{"formula": "Ba3LaSn2O9", "sg": "P-3m1", "case": "gallium at the tin position (Ga_Sn), 1 in every 4 substituted", "xc": "DFT (r2SCAN)", "substitution energy [eV]": 1.90}
{"formula": "Ta8Ru", "sg": "I4/mmm", "case": "(1 0 0) surface, 9.7 Å thick", "xc": "DFT (r2SCAN)", "calculated band gap [eV]": 0.00}
{"formula": "Y8CGe3Te4", "sg": "R-3m", "xc": "DFT (r2SCAN)", "lattice constant a [Å]": 8.316, "lattice constant c [Å]": 21.21}
{"formula": "MnAlSi", "sg": "P4/nmm", "xc": "MS-B86bl", "remark": "doubtful: it includes the strain energy of another functional's geometry", "formation energy [eV/atom]": -0.31}
{"formula": "Ba2Au5Ga", "sg": "I4mm", "case": "(1 0 0) surface, 13.0 Å thick", "xc": "HSE12", "remark": "doubtful: the cells may differ in a second way, such as a distortion that only some of them made, so their differences needn't come from the stated change", "work function [eV]": 3.76}
{"formula": "MoPd5", "sg": "Cmmm", "case": "(010) surface, 17.4 Å film", "xc": "optB86b-vdW", "work function [eV]": 4.83}
{"formula": "UNi4Zn", "sg": "F-43m", "case": "Li substituting for Zn, 1 in 4", "xc": "PBEsol+SOC", "density of states within about 0.4 eV of the Fermi level [states/eV per atom]": 1.263}
{"formula": "Cu4GaP10", "sg": "R3m", "case": "neutral vacancy on the copper sublattice (V_Cu) (4-fold site), 30-atom supercell, referenced to the pure elements", "xc": "DFT (PBEsol)", "formation energy [eV]": 1.86}
{"formula": "ordered Sc1.5Al1.5NO3", "sg": "C2/m", "case": "neutral vacancy on the scandium sublattice (V_Sc) (6-fold site), periodic cell with 28 atoms", "xc": "AM05", "remark": "doubtful: the moment doesn't fit the electron count, so bands are partly filled on this k-mesh", "net spin moment of the cell [μB]": 1.854, "largest spin moment on one atom [μB]": 0.547}
{"formula": "Y2InAlN4", "sg": "Pm", "case": "neutral Al vacancy, 32-atom cell, from the pure elements", "xc": "DFT (PBEsol)", "formation energy [eV]": 7.89}
{"formula": "Ni5CuAl4", "sg": "P4/mmm", "xc": "optPBE-vdW", "remark": "doubtful", "density of states within about 0.2 eV of the Fermi level [states/eV per atom]": 0.476}
{"formula": "TiBi4", "sg": "C2/c", "case": "(001) surface, 9.0 Å film", "xc": "hybrid DFT (HSE06)", "remark": "doubtful: it includes the strain energy of another functional's geometry", "surface energy [J/m2]": 0.45}
{"formula": "VPt3Zn2", "case": "(110) thin film, thickness ≈ 8 Å, indexed as {110} in the underlying tetragonal cell", "xc": "DFT (r2SCAN)", "calculated band gap [eV]": 0.00}
{"formula": "YNi2CuGa4", "sg": "R-3m", "case": "(11-20) surface, 10.1 Å thick", "xc": "hybrid DFT (HSE06)", "density of states within about 0.2 eV of the Fermi level [states/eV per atom]": 0.324}
{"formula": "Pd8Si2S", "sg": "C2/m", "case": "(1 1 0) surface, 11.5 Å thick", "xc": "hybrid DFT (HSE06)", "remark": "doubtful: it includes the strain energy of another functional's geometry", "surface energy [J/m2]": 1.29}
{"formula": "Y3Ni2CuAl3", "sg": "P-62m", "case": "(10-10) surface, 18.1 Å thick", "xc": "vdW-DF3-opt2", "work function [eV]": 3.31}
{"formula": "SrBi2O4", "sg": "C2/m", "case": "K substituting for Sr, 1 in 4", "xc": "rVV10", "net spin moment of the cell [μB]": 1, "largest spin moment on one atom [μB]": 0.147}
{"formula": "ordered In0.5Al0.5Se", "sg": "Cc", "case": "(0 1 0) surface, 4.3 Å thick", "xc": "DFT (PBEsol)", "electron affinity [eV]": 3.47}
{"formula": "ordered WTe1.5S0.5", "sg": "Cm", "xc": "r2SCAN+rVV10", "mean distance from S to its 3 nearest neighbours [Å]": 2.423, "mean distance from Te to its 3 nearest neighbours [Å]": 2.720}
{"formula": "indium tantalate (InTaO4)", "sg": "Cmmm", "case": "(1 0 0) surface, 13.5 Å thick", "xc": "DFT (PBEsol)", "surface energy [J/m2]": 2.01}
{"formula": "Rh5Zn4Si", "sg": "P4/mmm", "case": "(1 0 1) surface, 11.6 Å thick", "xc": "hybrid DFT (HSE06)", "calculated band gap [eV]": 0.00}
{"formula": "NbRuCo", "case": "(11-20) film, about 8 Å thick", "xc": "rev-vdW-DF2", "calculated band gap [eV]": 0.00}
{"formula": "CaAl2Te4", "sg": "P4/nbm", "case": "(1 0 0) surface, 12.0 Å thick", "xc": "DFT (r2SCAN)", "ionization potential [eV]": 5.90}
{"formula": "RhBiS", "sg": "P213", "case": "lead at the bismuth position (Pb_Bi), 1 in every 8 substituted", "xc": "DFT (r2SCAN)", "substitution energy [eV]": 0.45}